First-principles data

Task: estimate the r²SCAN ΔSCF on r²SCAN+rVV10 geometries result for a surface Mo atom (bonded to O and 10 Mo, and to 2 O of the adsorbate; 1.1 Å below the adsorbate-free surface's top heavy atom) beside reacted RuO4 (split into O3Ru (on Mo) and O (on Mo)) on Mo(110), with half a layer of O in threefold hollows (2×1) (coverage 0.89 per nm²) (remark: its lab check passed, but had no case like this; other products may be lower).
Answer: binding energy of the Mo 3d5/2 photoemission line (zero at the Fermi level, calibrated using one measured line) 228.41 eV, Mo 3d5/2 relative binding energy (substrate line set to zero) 0.52 eV, initial-state part of BE(Mo 3d5/2) − BE(substrate Mo 3d5/2) 0.55 eV and final-state (screening) contribution to the Mo 3d5/2 binding energy shift from the substrate line -0.03 eV

Task: estimate the HSE06 on r²SCAN geometries result for an O atom (bonded to 1 In and 2 Ga; 3.94 Å from the defect) at interstitial H (charge +1; as a hydroxyl; nearest metals In at 2.5 Å, In at 2.8 Å, In at 2.9 Å, In at 3.1 Å and In at 3.1 Å) in amorphous InGaZnO_x (In/Ga/Zn molar ratio 3/1/1) (remark: such values missed their lab check; a learned potential made the glass).
Answer: ¹⁷O quadrupolar coupling constant C_Q 5.87 MHz

Task: estimate the r2SCAN result for the 20 non-hydroxyl O atoms (those within 4 Å of the defect) at an O vacancy holding two H (charge +2; as one H on metal and a hydroxyl; the missing O was bonded to 3 In; nearest metals In at 1.8 Å, In at 2.2 Å, In at 2.3 Å, In at 3.7 Å and In at 3.7 Å) in indium gallium oxide (amorphous, 3 In per 1 Ga) (remark: not checked against measurements; a learned potential made the glass; without the cell's charged background, about 0.2 eV higher per unit of positive charge).
Answer: mean initial-state ΔEB(O 1s) relative to the same atoms with no defect 0.23 eV

Q: What does r²SCAN+rVV10//rev-vdW-DF2 give for CH3CHOH adsorbed on Ni(111) (remark: the same calculation in rev-vdW-DF2 missed its lab check)?
A: The formation energy relative to CH4(g), H2O(g) and H2(g) is 1.73 eV.

Task: estimate the rev-vdW-DF2 result for the reaction AlCpI2* → AlI2* + (Cp)* on Al/Rh-terminated RhAl(110) (remark: this method puts whole depositions too far uphill; a pose with a barely broken bond is lower).
Answer: ΔEr (each adsorbed species calculated separately) 0.11 eV

Q: What does PBEsol give for Sc-doped tetragonal (P42/nmc) ZrO2 with Sc on 6.25% of cation sites and compensating vacancies on 1.56% of O sites (epitaxially strained to the (111) plane of the polar phase at +2% biaxial strain, in its own lowest-energy orientation, single Zr30Sc2O63 SQS) (remark: not checked against measurements; the tetragonal cell is distorted, and is tetragonal only on average)?
A: The shortest pseudocubic lattice parameter is 5.097 Å, the length of the middle pseudocubic axis is 5.113 Å and the largest pseudocubic lattice parameter is 5.209 Å.

Q: What does r2SCAN give for a Ga dangling bond (backed by three N) near the interface of SiO2 on the polar faces of Al0.25Ga0.75N (0.6 Å into the Al0.25Ga0.75N from interface 1, the metal face, (0001), of Al0.25Ga0.75N against SiO2, total charge 0, reaction: Ga• + HF → Ga-F + H) (remark: one path at one site in one model; the released atom ends up bonded, not free; an end point may not be fully relaxed; the path dips below its end; not checked against measurements)?
A: The reaction energy ΔEr (EFS − EIS) is -1.08 eV.

Q: What does PBEsol + Landauer transport give for the Σ9 (114)[1-10] symmetric tilt grain boundary in fcc Cu (remark: the same calculation in r2SCAN missed its lab check; a lower structure may exist)?
A: The area-normalized resistance is 0.118 fΩ m², the R̄ is 11.8 % and the G/A (Landauer) is 1.001 ×10¹⁵ S/m².

Task: estimate the PBEsol result for MgOs3B4 (space group Cmcm) (DFT-r2SCAN optimised structure, a0 < c0 < b0).
Answer: Sharvin conductance per unit area through the (001) plane 0.581 ×10¹⁵ S/m², Sharvin conductance per unit area through the (100) plane 0.461 ×10¹⁵ S/m², Sharvin conductance per unit area through the (010) plane 0.210 ×10¹⁵ S/m², Sharvin conductance per unit area through the (110) plane 0.448 ×10¹⁵ S/m², Sharvin conductance per unit area through the (101) plane 0.471 ×10¹⁵ S/m² and Sharvin conductance per unit area through the (011) plane 0.485 ×10¹⁵ S/m²

Task: estimate the r²SCAN ΔSCF on HSE06 geometries result for an O atom (bonded to 3 Si at 1.75 to 1.92 Å; 2.6 Å from the defect's centre; 1.6 Å into the Si from the interface) at interstitial H (charge +1; 0.4 Å into the amorphous SiO2 from the interface) in a stack of SiO2 on Si(001) under 1.5% biaxial tension (remark: atoms' shifts narrowly missed their lab check; one small model of the interface; includes a wider rearrangement of the stack; includes this model's interface dipole).
Answer: O 1s chemical shift from the average binding energy in the bulk-like region of the amorphous SiO2 in the absence of the defect 0.38 eV

Task: estimate the LAK on r²SCAN geometries result for an O atom (bonded to 1 In, 1 Ga and 2 Zn; 2.77 Å from the defect) at an O vacancy holding one H (charge -1; as H on metal; the missing O was bonded to 3 In and 1 Zn; nearest metals Ga at 1.7 Å, In at 1.7 Å, In at 2.5 Å, In at 2.9 Å and Zn at 3.2 Å) in amorphous InGaZnO_x (In/Ga/Zn molar ratio 4/1/1) (remark: such values missed their lab check; a learned potential made the glass; metals trap two of the electrons, and in HSE06 such forms are almost never as stable as charge +1).
Answer: ¹⁷O quadrupolar coupling constant C_Q -2.19 MHz

Q: What does HSE06 on r²SCAN+rVV10 geometries give for Pca2₁ ZrO2 with an uncompensated oxygen-vacancy concentration of 1.56% of the O sublattice (Zr32O63 cell at zero stress, coherent polarization reversal in which polar layers become spacers and vice versa)?
A: The theoretical bandgap energy (at the transition state) is 2.25 eV.

Task: estimate the r²SCAN + a Boltzmann size-effect model result for Pt5AgSi (space group P4/mmm) ((001) single crystal, in-plane transport perpendicular to [100], fully diffuse surface scattering (p = 0)) (remark: not checked against measurements; its bulk resistivity comes from a calculation that missed its lab check).
Answer: line resistivity at 295 K (5 nm CD, aspect ratio 1) 31.8 micro-ohm cm, line resistivity at 295 K (10 nm CD, aspect ratio 1) 22.2 micro-ohm cm and line resistivity at 295 K (20 nm CD, aspect ratio 1) 17.2 micro-ohm cm

Q: What does rev-vdW-DF2//r²SCAN+rVV10 give for the reaction Hf* + 4 F* + 3 Sn(acac)2(g) → Hf vacancy + HfF(acac)3(g) + 3 SnF(acac)(g) at a top Hf atom (originally bonded to already come out onto the surface, 6.3 Å from its site, and has 6 F) on HfO2(-111) (monoclinic, fluorinated surface, 18.3 F/nm²) (rebuilt surface geometry, in-plane cell area 1.31 nm²) (remark: r2SCAN+rVV10 missed its lab check on which materials etch; the surface has many rebuilt forms, and lower ones may exist; the surface is metastable, as it has a lower form)?
A: The ΔE_rxn per atom removed (overall reaction) is 1.47 eV.

Q: What does r²SCAN+rVV10 give for the reaction N-H* + Ru(PhEt)(Et-chd) → N-Ru(Et-chd)(PhEt·H)* (Ru(PhEt)(Et-chd) = (1-ethyl-1,4-cyclohexadiene)(ethylbenzene)ruthenium) on AlN(0001) with 75% of the surface Al atoms bearing NH2 and 25% bearing NH3 (A = 1.00 nm² per cell) (remark: not checked against measurements; includes a surface proton's move; the polar slab has an unscreened field)?
A: The adsorbed-product state energy with respect to the isolated reactants is 0.90 eV.

Task: estimate the r2SCAN result for an O atom (bonded to 1 In and 3 Zn; 3.60 Å from the defect) at an O vacancy holding one H (charge +1; as H on metal; the missing O was bonded to 2 In and 1 Ga; nearest metals In at 2.1 Å, In at 2.1 Å, Ga at 2.8 Å, Zn at 3.7 Å and Ga at 3.9 Å) in amorphous InGaZnO_x (In/Ga/Zn molar ratio 2/1/1) (remark: not checked against measurements; a learned potential made the glass; includes a lasting rearrangement of the glass; without the cell's charged background, about 0.2 eV higher per unit of positive charge; with the core hole its sign may differ).
Answer: O 1s BE shift (initial state only) vs. mean O BE of the defect-free film -0.01 eV and defect-induced initial-state shift in the O 1s binding energy of the same atom 0.03 eV

Q: What does HSE06 (partly with r²SCAN force constants) + T-matrix and Boltzmann transport give for an Ag dopant on an In site in ZB InP (charge -2, defect conc. 1E20 cm-3, w/o free-carrier scattering) (remark: the same calculation in r2SCAN missed its lab check on dopants that give free carriers; the defect's scattering is probably a little low; the change in the bonds probably reaches beyond the atoms calculated)?
A: The relative lowering of the 300 K lattice thermal conductivity is 53 % and the Δ(1/κ) at room temperature is 16 m K/kW.

Q: What does transition-state theory on rev-vdW-DF2//r²SCAN+rVV10 give for the reaction Si-H* + RuO4 → Si-(RuO4·H)* on β-Si3N4(0001) with 6.0 Si-H and 6.0 NH per nm² (1.50 nm² cell, gas at 10 Pa) (remark: this method missed its lab check on sticking probabilities; an electron probably moves on adsorption)?
A: The lg(r_net / s⁻¹) per site, competing pathways excluded, T = 150 °C is 2.8, the lg(r_net / s⁻¹) per site, competing pathways excluded, T = 250 °C is 2.5, the lg(r_net / s⁻¹) per site, competing pathways excluded, T = 350 °C is 2.3 and the lg(r_net / s⁻¹) per site, competing pathways excluded, T = 450 °C is 2.2.

Q: What does scalar-relativistic r²SCAN give for an isolated neutral Nb–Bi atom pair (spin-polarized (unrestricted), lowest state found) (remark: spin-contaminated, so the true ground state's may differ)?
A: The N↑ − N↓ at 0.5 Å separation is 2 and the N↑ − N↓ at 2.4 Å separation is 2.

Q: What does B2GP-PLYP-D3(BJ)//ωB97X-D3(BJ) give for gaseous LaMeCl2 (name: dichloro(methyl)lanthanum) (remark: not checked against measurements)?
A: The first vertical ionization energy is 8.89 eV, the adiabatic ionisation potential (AIP) is 8.01 eV, the vertical electron affinity is 1.11 eV, the adiabatic electron affinity (EA_a) is 1.19 eV and the vertical electron detachment energy of the anion is 1.28 eV.

Task: estimate the LAK on r²SCAN geometries result for an O atom (bonded to 2 Ga and 1 Zn; 3.06 Å from the defect) at an O vacancy holding one H (charge -1; as H on metal; the missing O was bonded to 3 Ga; nearest metals Ga at 1.5 Å, Ga at 1.7 Å, Ga at 1.9 Å, Ga at 3.3 Å and Ga at 3.5 Å) in gallium zinc oxide (amorphous, 5 Ga per 1 Zn) (remark: such values missed their lab check; a learned potential made the glass; metals trap two of the electrons, and in HSE06 such forms are almost never as stable as charge +1).
Answer: ¹⁷O quadrupolar coupling constant C_Q 4.76 MHz

Q: What does r²SCAN+rVV10 give for SiMe2(NMe2)2 adsorbed on bare θ-TaN(0001), ending in Ta (molecularly adsorbed at 1.12 per nm²) (remark: the surface is metastable, as it has a lower form; at best metastable, as a reacted form is lower in r2SCAN+rVV10)?
A: The Q_Bader(adsorbate), net is -1.14 e and the ΔΦ_ads is -1.78 eV.

Task: estimate the CCSD(T)//ωB97X-D3(BJ) result for the gas-phase ion-pair formation e⁻ + RuOF → RuO⁺ + F⁻ + e⁻ (remark: not checked against measurements; some of this molecule's thresholds have a large triples correction; a ground state's spin is unsure; spin-contaminated).
Answer: thermochemical onset at 0 K 10.02 eV

Q: What does HSE06 give for Mg on In's site in bixbyite In2O3 (space group Ia-3) (charge +1, spin 1, on the In site with 6 O at a mean 2.19 Å, about C1 symmetry, nucleus: In with 5 O at 2.09 to 2.20 Å, 3.7 Å from the atom with the most spin) (remark: a lower, rearranged state exists; the isotropic part lacks core polarization)?
A: The smallest-magnitude principal value of the ¹¹⁵In hyperfine tensor is -83.1 MHz, the indium-115 hyperfine tensor eigenvalue with the second-largest absolute value is -84.5 MHz and the A(¹¹⁵In) principal value (largest in magnitude) is -85.4 MHz.

Task: estimate the harmonic transition-state theory on r²SCAN+rVV10//rev-vdW-DF2 result for the conversion of adsorbed N(CH3)3 and adsorbed oxygen into adsorbed CH3N(CH2)CH3 and adsorbed OH on Ru(0001) (remark: the same calculation in rev-vdW-DF2 missed its lab check on barriers).
Answer: 200 °C forward rate constant per site at unit coverages, log10(k/s⁻¹) -2.7, 300 °C forward rate constant per site at unit coverages, log10(k/s⁻¹) 0.0, 400 °C forward rate constant per site at unit coverages, log10(k/s⁻¹) 1.9 and lg(k_rev/s⁻¹) at 300 °C, site-normalised, unit coverages 2.4

Task: estimate the r²SCAN on HSE06 geometries result for a C–N defect pair (C_O–N_O) in alpha-Al2O3 (space group R-3c) (charge +2, spin 1/2, about C1 symmetry, nucleus: C with 1 N at 1.41 Å, 1 O at 1.49 Å and 3 Al at 2.14 to 2.26 Å, part of the defect and with the most spin) (remark: in a test radical the isotropic part was over 25% off the all-electron value).
Answer: isotropic ¹³C hyperfine coupling constant 136 MHz and ¹³C anisotropic hyperfine parameter b (A∥ = a + 2b) 63.7 MHz

Task: estimate the RPBE + defect scattering theory result for a C interstitial defect in Al3Hf (space group I4/mmm) (tetragonal D0_22-ordered, space group I4/mmm (No. 139)) (remark: not checked against measurements).
Answer: direction-averaged residual resistivity per atomic percent in the dilute limit 5.26 μΩ cm per at.%

Task: estimate the ωB97M-V//r²SCAN+rVV10 result for the reaction HfBr3* + F* + HBr(g) → HfBr4* + HF(g) at a top Hf atom (originally bonded to 6 F) on (100) HfF4 (surface area of 1.52 nm² per cell) (remark: not checked against measurements; a state may be metastable).
Answer: energy of reaction for ligand uptake 1.18 eV

Task: estimate the r²SCAN+rVV10//rev-vdW-DF2 result for the reaction COOH* → CO* + OH* on Si-terminated Mo5Si3(110) (remark: the same calculation in rev-vdW-DF2 missed its lab check).
Answer: activation energy (Ea) relative to the adsorbed reactant state 0.49 eV

Q: What does CCSD(T)//ωB97X-D3(BJ) give for the gas-phase dissociative electron attachment e⁻ + SiClBrI → SiClBr + I⁻ (remark: not checked against measurements)?
A: The thermochemical onset at 0 K is -1.61 eV.

Task: estimate the PBEsol ΔSCF on r²SCAN+rVV10 geometries result for a Si atom (in C2H6NSi; bonded to N, and to 3 Ir of the surface) of reacted SiH3(NMe2) (split into C2H6NSi (on Ir) and 3 × H (on Ir)) on clean Ir(111) surface (0.98 nm⁻² coverage) (remark: its lab check passed, but had no case like this; other products may be lower).
Answer: binding energy of the Si 2p3/2 photoemission line (zero at the Fermi level, calibrated using one measured line) 100.10 eV

Task: estimate the ωB97X-D3(BJ) result for TS(MoO2F2 + SiHCl3 → MoO2(SiCl3)F + HF, gas-phase silylation) (on the singlet potential energy surface).
Answer: modulus of the imaginary frequency ω‡ 1061 cm^-1, molybdenum–hydrogen interatomic distance for the additional bond joining the reactants 1.95 Å, Mo-H Mayer bond order (extra bond between the reactants) 0.20 and Hirshfeld partial charge summed over the first reactant's atoms -0.09 e